Simulation summary

Formula, Space group, Functional, Result
Ir2CuB2, I4/mmm, r²SCAN, worst-axis ρ_0λ 107 ×10⁻¹⁶ Ω m²
CaY2Mg, "P4mm, no. 99", r²SCAN, worst-axis ρ_0λ 29.7 ×10⁻¹⁶ Ω m²; transport spin polarization P_t 0.0 %
Sc3Ru3AlGe2, "P-62m, no. 189", r²SCAN, worst-axis ρ_0λ 107 ×10⁻¹⁶ Ω m²
LaPd4Cu2Al, "R-3m, no. 166", r²SCAN, worst-axis ρ_0λ 14.9 ×10⁻¹⁶ Ω m²
Ba2Sn2Sb2P, C2/m, r²SCAN+rVV10, worst-axis ρ_0λ 98.0 ×10⁻¹⁶ Ω m²
Ba3Zn10In, Immm, r²SCAN, worst-axis ρ_0λ 32.8 ×10⁻¹⁶ Ω m²
Sr2AgGe2, C2/m, r²SCAN, worst-axis ρ_0λ 77.3 ×10⁻¹⁶ Ω m²
Zn2In2Ga15, "R-3m, no. 166", r²SCAN, worst-axis ρ_0λ 12.9 ×10⁻¹⁶ Ω m²
BaHg4, "I4/mmm, no. 139", r²SCAN, worst-axis ρ_0λ 25.7 ×10⁻¹⁶ Ω m²
Sc3Zr3NiTe2, "P-62m, no. 189", r²SCAN, worst-axis ρ_0λ 95.2 ×10⁻¹⁶ Ω m²
BaSr2Au4, "Immm, no. 71", r²SCAN, worst-axis ρ_0λ 30.4 ×10⁻¹⁶ Ω m²
MgHf2Nb, "P4/mmm, no. 123", r²SCAN, worst-axis ρ_0λ 13.9 ×10⁻¹⁶ Ω m²
Ti8Sn2Sb, "C2/m, no. 12", r²SCAN, worst-axis ρ_0λ 76.4 ×10⁻¹⁶ Ω m²
Au8Sb, "I4/mmm, no. 139", r²SCAN, worst-axis ρ_0λ 15.3 ×10⁻¹⁶ Ω m²
LaPd4S2, "P4_2/mnm, no. 136", r²SCAN, worst-axis ρ_0λ 39.7 ×10⁻¹⁶ Ω m²
MgPt2Au8, "C2/m, no. 12", r²SCAN, worst-axis ρ_0λ 12.4 ×10⁻¹⁶ Ω m²
Sc10Ga3Bi3, "P-62m, no. 189", r²SCAN, worst-axis ρ_0λ 49.0 ×10⁻¹⁶ Ω m²; transport spin polarization P_t 19 %
Ba2Pd6SbTe, "C2/m, no. 12", r²SCAN, worst-axis ρ_0λ 39.4 ×10⁻¹⁶ Ω m²
ScTaIr2, Pm, r²SCAN, worst-axis ρ_0λ 16.7 ×10⁻¹⁶ Ω m²
CaPtGa3, I4mm, r²SCAN, worst-axis ρ_0λ 14.6 ×10⁻¹⁶ Ω m²
Co7Ga3, "C2/m, no. 12", r²SCAN, worst-axis ρ_0λ 14.8 ×10⁻¹⁶ Ω m²; transport spin polarization P_t 86 %
Y4CBi2, "I4/mmm, no. 139", r²SCAN+rVV10, worst-axis ρ_0λ 26.5 ×10⁻¹⁶ Ω m²; transport spin polarization P_t 19 %
Ni3PtAl4, "P4/mmm, no. 123", r²SCAN, worst-axis ρ_0λ 10.2 ×10⁻¹⁶ Ω m²
BaMg4AuZn2, "R-3m, no. 166", r²SCAN, worst-axis ρ_0λ 44.0 ×10⁻¹⁶ Ω m²